When a sheet of WS3 (P4/ncc) (2 layers) is calculated with PBE+rVV10L, the ionization energy is 5.83 eV.
We ran MACE-MPA-0 (machine-learned potential) on AgCuLa2Si2 (P-6m2) (remark: without LO-TO splitting) and found that its highest zone-center phonon frequency is 261 cm-1.
We ran PBE on the Pb3SeSn2Te4(100) surface (I4mm) (film thickness 8.9 Å) and found that its ionization energy is 4.51 eV.
We ran LDA on the NiSeTe(11-20) surface (P3m1) (film thickness 9.3 Å) and found that its work function is 4.95 eV.
When Ge2IrNiPd2 (P4/nmm) is calculated with PET-OMat-S (machine-learned potential), the volume is 15.0 Å³/atom.
We ran PBEsol on the GePd2Si(010) surface (P2_1/m) (film thickness 5.2 Å) and found that its mean distance to the nearest neighbour is 2.401 Å, its distance between the film's outermost nuclei is 3.397 Å and its shortest distance between two atoms is 2.365 Å.
We ran PBEsol+D3(BJ) on a 2D form of BiSbSe3 (R3m) (2 monolayers) (remark: doubtful) and found that its electron affinity is 5.05 eV.
When AsLa2O8Ta (Cm) is calculated with MACE-MPA-0 (machine-learned potential), the volume is 13.2 Å³/atom.